Calculations on the reaction O-H* + Hf(NMe2)4 → O-Hf(NMe2)3* + HNMe2 (Hf(NMe2)4 = tetrakis(dimethylamido)hafnium) at a full inhibitor layer of octylphosphonic acid (bound by OctPO3H2 + OH* → PC8H17O3* + H* + H2O; 5.0 per nm²), less one molecule per cell, on OH-terminated amorphous HfO2 (6.7 OH nm⁻²) (lateral cell area 1.19 nm², under 10 Pa of gas) with transition-state theory on HSE06-D3(BJ)//r2SCAN+rVV10 (remark: not checked against measurements; from a constrained structure, not a true saddle; one patch of a glass that a learned potential made; the reference layer relaxed to a lower form; with estimated vibrations) yield a common logarithm of the forward reaction rate coefficient (per second, from the adsorbed state) at 250 °C of -44.8.